Task: estimate the DFT (PBEsol) result for tungsten molybdenum nitride (W2MoN3) (Imm2, #44) (+2.4% biaxial strain in the (001) plane).
Answer: atomic volume 10 A^3/atom

Task: estimate the DFT (PBE) result for Pt5NiGe2Si (Pm, #6).
Answer: enthalpy of formation -0.4 eV/atom

Task: estimate the DFT (PBE) result for barium hafnium tin oxide (Ba3HfSn2O9) (P4/mmm, #123).
Answer: me* 0.23 m_0

Q: What does MACE-MPA-0 (machine-learned potential) give for Ca6SiGeO2 (Imm2, #44) (+0.8% uniaxial strain along [100])?
A: The atomic volume is 22 A^3/atom.

Q: What does r2SCAN meta-GGA give for calcium cyanamide (CaCN2) (R-3m, #166) (-1% biaxial strain in the (0001) plane)?
A: The me* is 0.59 m_0.

Q: What does DFT (PBEsol) give for InGa3N4 (P-4m2) (remark: without LO-TO splitting)?
A: The highest phonon wavenumber at q = 0 (without LO–TO splitting) is 664 cm⁻¹.

Q: What does r2SCAN meta-GGA give for HfWO5 (I4mm) (on the lattice of VWO5)?
A: The mean nearest-neighbor separation is 1.798 Å and the ⟨d⟩ from the Hf site to its 5 NNs is 1.901 Å.

Task: estimate the DFT (PBE) result for hafnium germanate (HfGeO4) (Cmmm, #65) (on the lattice of HfSnO4).
Answer: min. optical phonon freq. at Γ (imag. as negative) 93.44 cm⁻¹

Q: What does GFN1-xTB (tight binding) give for 4H-silicon carbide (started as P63mc)?
A: The energy relative to the P3m1 phase is -658.3 meV/atom.

Task: estimate the DFT (PBEsol) result for Pt3Zn3Sn2 (Pmm2) (-1% uniaxial strain along [100]).
Answer: density of states within about 0.2 eV of the Fermi energy 0.309 states/eV per atom, energy relative to the unstrained structure 0.230 meV/atom and uniaxial stress (tension positive) -0.450 GPa

Q: What does DFT (PBEsol) give for potassium calcium chloride (K3Ca2Cl7) (I4/mmm, #139)?
A: The enthalpy of formation is -2.2 eV/atom.

Q: What does PBE+U give for EuAu4Sn2 (I4/mcm)?
A: The atomic volume is 24 A^3/atom.

Q: What does rev-vdW-DF2 give for chromium diselenide (CrSe2) (P-3m1, #164) (+1.5% biaxial strain in the (0001) plane)?
A: The out-of-plane strain normal to (0001) is -1.235 %.

Q: What does GLLB-SC give for Al4P3As (Cm, #8) (-3.6% uniaxial strain along [010])?
A: The hole eff. mass (directional harmonic avg.) is 0.362 m_0.

When SnSe2 (P-3m1) is measured, the electron mass is 2.9 m_e (trigonal, density-of-states).
Task: estimate the r2SCAN+D3(BJ) result for CdI2-type tin(IV) selenide.
Answer: me* 0.33 m_0

Task: estimate the PBE+D3(BJ) result for Zr2S3Te (P3m1, #156).
Answer: density of states within about 0.2 eV of the Fermi energy 0.496 states/eV per atom